Simulation summary

LAK run on CdAlGaS4 (space group I-4, tetragonal) (remark: doubtful: it includes the strain energy of another functional's geometry) finished: excess enthalpy over a mechanical mixture of I-4 CdGa2S4 and I-4 CdAl2S4 = 0.879 meV per atom